Simulation summary

Within DFT (LDA), monoclinic indium gallium aluminum nitride InGa₃Al₂N₆ (Cm, monoclinic) is found to have a CBM effective mass of 0.21 m0.
monoclinic zinc gallium scandium oxide Zn₂GaSc₃O₈ (Cm, monoclinic) was studied in DFT-PBE, where its CBM effective mass equals 0.40 m0.
Within DFT-r2SCAN, monoclinic Cd₃MgS₂Se₂ (Cm, monoclinic) (-1% biaxial strain in the (001) plane) is found to have a CBM effective mass of 0.16 m0.
Al2TaNbO8 (Cm) (+1.2% biaxial strain in the (001) plane) was studied in DFT-PBE, where its CBM effective mass equals 1.50 m0.
Within DFT (LDA), tetragonal barium indium oxide Ba₃In₂O₆ (I4/mmm, tetragonal) is found to have a CBM effective mass of 0.29 m0.
tetragonal ordered Hf₀.₅Zr₀.₅O₂ (P4̄m2, tetragonal) was studied in DFT-r2SCAN, where its CBM effective mass equals 0.85 m0.
orthorhombic Al₃Ga₃P₅As (Pmm2, orthorhombic) was studied in WC (remark: doubtful), where its CBM effective mass equals 0.41 m0.
Within DFT-PBEsol, cubic perovskite PbSnO3 (Pm-3m) is found to have a CBM effective mass of 0.24 m0.
Within PBE+D3(BJ), cubic LaAlO3 (Pm-3m) (+4.5% biaxial strain in the (111) plane, other dimensions held) is found to have a CBM effective mass of 0.64 m0.
Within rev-vdW-DF2, hexagonal MoSeTe (P6₃mc, hexagonal) (at 4 GPa) is found to have a CBM effective mass of 0.46 m0.
BaSrHf2O6 (Imm2) (+3.38% shear strain between [100] and [010]) was studied in DFT-r2SCAN, where its CBM effective mass equals 0.56 m0.
Within DFT-PBE, cubic potassium molybdenum iodide K₃MoI₆ (Fm3̄m, cubic) (on the lattice of K3MoBr6) (remark: doubtful) is found to have a CBM effective mass of 0.84 m0.